Formula	Space group	System	Theory	Remark	Result
cubic F1 In2 La6 N1	Fm-3m	Pb_In center, 1 in every 8 substituted	HSE06	-	density of states N(E) averaged over approximately EF ± 0.4 eV 0.565 states/eV per atom
orthorhombic In1 Po1 Rb1	Cmcm	(110)-oriented surface, thickness t = 8.9 Å	r2SCAN	-	mean distance to the closest neighbouring atom 3.132 Å; film thickness (nucleus to nucleus) 7.192 Å; shortest nearest-neighbor distance 2.825 Å
Mg2IrInO6	R3	neutral In-on-Ir antisite, 40-atom cell	TASK	not the ground state	calculated largest spacing between adjacent energy levels near the Fermi level 1.851 eV; calculated ε(lowest unoccupied) − ε(highest occupied) 0.040 eV
tetragonal As1 Ba1 Cu1	I41md	(110)-oriented surface, thickness t = 7.8 Å	rev-vdW-DF2	doubtful: it includes the strain energy of another functional's geometry	surface energy 0.7 J/m^2
Ge4 Ir2 Ni1	-	(001) slab, slab thickness of about 11 Å, indexed in the ordered cell, Ir atoms nearest the surface replaced with Pt	HSE06	-	density of states N(E) averaged over approximately EF ± 0.2 eV 0.297 states/eV per atom
Mg3Cd3Zn2Se8	P-4	-	r2SCAN	-	lattice parameter a 5.944 Å; c 11.89 Å
hexagonal Cu2 Pd1 Sn2	P-6m2	-	SOGGA	doubtful: it includes the strain energy of another functional's geometry	E_form -0.2 eV atom⁻¹
InSnVBr6	P312	S substituting for Br, 1 in 18	HSE06	-	calculated ε(lowest unoccupied) − ε(highest occupied) 1.081 eV; net spin magnetic moment per cell 5 Bohr magnetons; largest on-site spin moment 1.917 Bohr magnetons
AgCu2PS4	Pmn21	-	HSE12s	-	calculated largest spacing between adjacent energy levels near the Fermi level 2.654 eV; calculated ε(lowest unoccupied) − ε(highest occupied) 2.654 eV
monoclinic As1 Ba2 Bi1 Zn1	P21/m	-	PBEsol	-	calculated band gap 0.2 eV
monoclinic Ta1 W5	C2/m	(100)-oriented surface, thickness t = 9.5 Å	r2SCAN	-	calculated band gap 0.0 eV
tetragonal C1 N2 Nb1 Zr2	I4/mmm	Va_Zr^× center, vs. pure elements, 30 atoms/cell	PBEsol	-	E_form 3.8 eV
triclinic S6 Te1 Zn7	P1	Cl_S center (site 5 of 6), 1 in every 12 substituted	PET-OMat-S+D3(BJ) (machine-learned potential)	-	energy of substitution 0.8 eV
trigonal Se5 Te1 Zn6	P31m	(10-10)-oriented surface, thickness t = 12.1 Å	HSE06	-	surface energy 0.3 J/m^2
trigonal Mo1 Nb1 Se3 Te1	P-3m1	As_Se center (site 3 of 3), 1 in every 18 substituted	HSE06	-	density of states N(E) averaged over approximately EF ± 0.4 eV 0.441 states/eV per atom
CuSbS2	C2/c	(001) surface, 8.0 Å film	r2SCAN	-	surface energy 0.0 J/m^2
monoclinic Bi2 Ir1	C2/m	(001)-oriented surface, thickness t = 11.7 Å	PBEsol	-	workfunction 4.0 eV
hexagonal Co1 In8	P-62m	(10-10)-oriented surface, thickness t = 13.5 Å	HISS	doubtful: it includes the strain energy of another functional's geometry	surface energy 0.5 J/m^2
rhombohedral Rh2 Sr1 Zn1	R-3m	(11-20)-oriented surface, thickness t = 10.9 Å	PET-MAD-S 1.6 (machine-learned potential)	-	surface energy 1.3 J/m^2
tetragonal In1 Mn1 Pd6	P4/mmm	-	MGGAC	-	density of states N(E) averaged over approximately EF ± 0.4 eV 0.712 states/eV per atom; spin polarization P close to the Fermi level -11.43 %; largest on-site spin moment 4.189 Bohr magnetons
rhombohedral Ac1 Cs1 S2	R3m	-	PBEsol	-	me* 0.59 m0
tetragonal Mg1 Pt3	I4/mmm	Va_Mg^× center, magnesium-rich, 32 atoms/cell	LDA	doubtful: it includes the strain energy of another functional's geometry	E_form 4.0 eV
tetragonal Ca1 Zn5 Zr4	P4/mmm	-	vdW-DF-C09	doubtful: it includes the strain energy of another functional's geometry	E_form -0.2 eV atom⁻¹
CrOCl (chromium(III) oxychloride)	-	N_O center in a sheet, N doping level: 25%	r2SCAN	-	net spin magnetic moment per cell 11 Bohr magnetons; largest on-site spin moment 2.794 Bohr magnetons
orthorhombic Al2 As3 In3 Sb2	Imm2	-	PBEsol	-	volume per atom 28 Å³/atom
Ca1 Ga2 Pt1	-	(010) slab, approximately 10 Å thick	HISS	-	density of states N(E) averaged over approximately EF ± 0.2 eV 0.345 states/eV per atom
monoclinic ordered Sc0.625In0.375N	P2/m	Va_N^× center (site 2 of 4), 32 atoms/cell	HSE06	-	calculated largest spacing between adjacent energy levels near the Fermi level 1.295 eV; calculated ε(lowest unoccupied) − ε(highest occupied) 0.000 eV
half-Heusler TiIrAs	-	-	PBEsol	without LO-TO splitting	highest-frequency Γ mode without LO–TO splitting 256 cm⁻¹
SbSe2	C2/m	sheet, 1 layer	rVV10	-	valence band maximum below the vacuum level 5.3 eV
Pt2Cu3	Pm	neutral N interstitial, 30-atom cell, Cu-rich	HSE06	doubtful: it includes the strain energy of another functional's geometry	E_form 2.8 eV
monoclinic Br6 Cu1 Ru1	C2/m	nanosheet, 1L nanosheet	rVV10	doubtful: the gap is so narrow that the bands may be crossed or inverted	calculated band gap 0.0 eV
Ba2ZnAsSb	P21/m	-	GLLB-SC	-	calculated band gap 1.1 eV